formula	symmetry	functional	m_e* [m_0]
tetragonal AlHg2CuS4	#121	r2SCAN, without spin-orbit coupling, over all directions	0.13